Computed values

Formula, Space group, System, Theory, Density of states N(E) averaged over approximately EF ± 0.4 eV [states/eV per atom]
ScTi3, No. 194, "Hf replacing Sc (Hf_Sc), 1-in-6 replacement", PBEsol, 1.207